DFT results

compound & case & functional & remark & transition-state energy relative to the separated reactants [eV] \\
\hline
OH-terminated amorphous HfO₂ (6.7 OH nm⁻²) & reaction O-H* + Y(MeCp)3 → O-Y(MeCp)2* + MeCpH (Y(MeCp)3 = tris(methylcyclopentadienyl)yttrium), 1.19 nm² supercell & r2SCAN+rVV10 & this method missed its lab check on barriers; a lower path may exist; one patch of a glass that a learned potential made & -0.98 \\